Calculated properties

At the PBEsol level, a (110)-oriented Na5Cl4Br surface (C2/m) (7.6 Å film) shows a surface energy of 0.4 J/m2.

According to r2SCAN, In4HfSn2O12 (P1) has a mean distance from Hf to its 6 nearest neighbours of 2.124 Å.

At the r2SCAN level, Zn_Mg in Mg2WRh3 (P4/mmm) (1 in 8) shows a substitution energy of 0.0 eV.

At the PBEsol level, neutral V_Si (10-fold site) in ZrNi3Ge2Si2 (Pm) (32-atom cell) (remark: doubtful: a label or description may not fit the structure that was computed) shows a density of states within about 0.4 eV of the Fermi level of 0.497 states/eV per atom.

According to rev-vdW-DF2, a (110)-oriented slab of AgCu3 (about 8 Å thick ({100} on the underlying cubic axes), with Pt for the outermost Ag) (remark: doubtful) has a density of states within about 0.2 eV of the Fermi level of 0.301 states/eV per atom.

At the HISS level, W substituting for Mo in MgMo2Si2 (P4/mbm) (1 in 12) shows a density of states within about 0.4 eV of the Fermi level of 0.062 states/eV per atom.

At the optB88-vdW level, a (001)-oriented BaIr4In6 surface (I-42m) (9.9 Å film) (remark: doubtful: it includes the strain energy of another functional's geometry) shows a surface energy of 1.4 J/m2.

According to rev-vdW-DF2, WCrFe (Imma) has a density of states within about 0.4 eV of the Fermi level of 1.173 states/eV per atom.

According to PBEsol, a (100)-oriented slab of SrMgAg5 (about 7 Å thick, with Cu for the outermost Ag) has a work function of 4.0 eV.

At the HSE06 level, the (100) surface of HfCo4As2 (P42/mnm) (7.0 Å film) shows a calculated band gap of 0.0 eV.

At the PBEsol level, Ta_Ti in LiNbO3-type ZnTiO3 (1 in 14) shows a net spin moment of the cell of 0.993 μB and a largest spin moment on one atom of 0.097 μB.

According to r2SCAN, a (110)-oriented VMnRuZn surface (F-43m) (8.3 Å film) (remark: doubtful) has a mean distance to the nearest neighbour of 2.485 Å, a distance between the film's outermost nuclei of 6.861 Å and a shortest distance between two atoms of 2.395 Å.

According to HSE06, neutral O_i in AuSn3Sb (P1) (30-atom cell, from the pure elements) (remark: doubtful: it includes the strain energy of another functional's geometry) has a defect formation energy of -1.4 eV.

According to r2SCAN, P_As (site 4 of 7) in Ga4Al3As7 (Imm2) (1 in 14) has a substitution energy of -0.1 eV.

According to r2SCAN, Sc6CuTe2 (P-62m) has a lattice constant a of 7.768 Å and a lattice constant c of 3.776 Å.

At the r2SCAN level, Cu_Ni (site 1 of 2) in Fe2Pt5Ni3 (P4/mmm) (16.7% Cu) shows a density of states within about 0.4 eV of the Fermi level of 0.860 states/eV per atom, a spin polarisation near the Fermi level of -58.61 %, a net spin moment of the cell of 20.9 μB and a largest spin moment on one atom of 3.311 μB.

According to r²SCAN+SOC, La2PdZn (P2_1/m) has a calculated band gap of 0.0 eV.

At the r2SCAN level, a (11-20)-oriented Ti2Mo3 surface (R-3m) (6.6 Å film) shows a surface energy of 2.6 J/m2.

According to PBEsol, Si substituting for Al (next to 6 Al, 2 Cu and 6 Ni) in CoNi3Cu2Al6 (Amm2) (1 in 12) has a density of states within about 0.4 eV of the Fermi level of 0.375 states/eV per atom.

According to r2SCAN, a (110)-oriented Mg5Rh4Pd surface (P4/mmm) (8.8 Å film) has a work function of 4.3 eV.

According to HSE06, Sc4Li3AgSe8 (I-4) has a volume of 21 Å³/atom.

According to r2SCAN, O substituting for N (site 2 of 3) in Cr3N2 (C2/m) (1 in 18) has a density of states within about 0.4 eV of the Fermi level of 0.776 states/eV per atom.

At the optPBE-vdW level, neutral V_Ga in Sc3Rh4Ga (R-3m) (32-atom cell) shows a density of states within about 0.4 eV of the Fermi level of 0.332 states/eV per atom.

At the r2SCAN level, Pd2Ag5 (C2/m) shows a lattice constant a of 9.026 Å, a lattice constant b of 4.060 Å, a lattice constant c of 6.386 Å, a density of 10.79 g/cm³, a mean distance to the nearest neighbour of 2.839 Å and a β of the conventional cell of 98.34 °.

According to r²SCAN+SOC, Si_Ge (next to 3 Cu and 6 Sc) in ScCuGe (P31m) (1 in 9) (remark: doubtful: it includes the strain energy of another functional's geometry) has a substitution energy of 0.1 eV.

At the PET-OMat-S (machine-learned potential) level, WNiRu3 (Cm) shows a shear modulus (Hill average) of 125.7 GPa, a Young's modulus (Hill average) of 326.5 GPa, a highest zone-centre vibration of the computed cell of 215.7 cm⁻¹, an energy of mixing from WNi4 and WRu4 in the I4/m structure of 27.93 meV/atom, a Poisson's ratio (Hill average) of 0.298 and a longitudinal speed of sound in a polycrystal of 5.756 km/s.

According to HSE06, Rb2PdCl3I (Amm2) has a lattice constant a of 4.516 Å, a lattice constant b of 11.25 Å, a lattice constant c of 10.01 Å, a density of 3.332 g/cm³, a mean distance to the nearest neighbour of 2.673 Å and a mean distance from Cl to its nearest neighbour of 2.329 Å.

According to r2SCAN, NbMoCr4 (F-43m) has a lattice constant a of 6.841 Å.

At the PBEsol level, Sr2Pb2S2TeSe (Pm) shows a volume of 29 Å³/atom.

According to PET-MAD-S 1.6 (machine-learned potential), Hf substituting for Mo in MoP (P3m1) (1 in 18) has a substitution energy of -0.9 eV.

According to r²SCAN+D3(BJ)-ATM, a (100)-oriented Li2MgTiO4 surface (I-4m2) (6.0 Å film) has an electron affinity of 3.5 eV.

At the HSE06 level, neutral V_Ta (site 1 of 4) in Ta4NbMoC3 (P3m1) (36-atom cell, from the pure elements) (remark: doubtful: it includes the strain energy of another functional's geometry) shows a defect formation energy of 5.7 eV.